WInN$_{2}$ (P$\bar{6}$m2, No. 187); PBEsol; net magnetic moment: 0.0 μB/atom
HfTiN2 (R-3m), (10-14) surface; r²SCAN; surface energy: 1.6 J/m2
CaCu4N2 (P42/mnm); r²SCAN; volume: 12 Å³/atom
Al$_{4}$CuSc (P4/mmm, No. 123); r²SCAN; density: 3.82 g/cm³; energy above competing phases: 16 meV/atom; cohesive energy: 4.11 eV/atom; states at Fermi level: 0.24 per eV per atom